Calculated properties

formula & space group & system & theory & result \\
\hline
Pd & Fm-3m & - & r2SCAN+rVV10 & density of states within about 0.2 eV of the Fermi level 2.037 states/eV per atom; mean Fermi velocity 2.972 10⁵ m/s \\
tetragonal TiNiSi4 & P4/mmm & - & DFT (r2SCAN) & density of states within about 0.2 eV of the Fermi level 0.339 states/eV per atom \\
rhombohedral Ni3Cu3Sn2 & R3m & pressure: 6 GPa & DFT (PBEsol) & density of states within about 0.2 eV of the Fermi level 0.433 states/eV per atom \\
monoclinic ZrHfCN & Cm & under biaxial strain of +3% in the (010) plane, other dimensions fixed & DFT (PBEsol) & density of states within about 0.2 eV of the Fermi level 0.263 states/eV per atom \\
cubic AuCuNiSn & F-43m & - & DFT (PBEsol) & density of states within about 0.2 eV of the Fermi level 0.464 states/eV per atom; mean Fermi velocity 7.110 10⁵ m/s \\
trigonal HfTi2CN2 & P-3m1 & - & WC & density of states within about 0.2 eV of the Fermi level 0.331 states/eV per atom \\
trigonal Ti2NbMoN4 & P3m1 & -0.5% axial strain in the [1-100] direction & PW91 & density of states within about 0.2 eV of the Fermi level 0.644 states/eV per atom \\
monoclinic Hf2ZrTiSi4 & Pm & under biaxial strain of +4.5% in the (001) plane & SCAN & density of states within about 0.2 eV of the Fermi level 0.273 states/eV per atom \\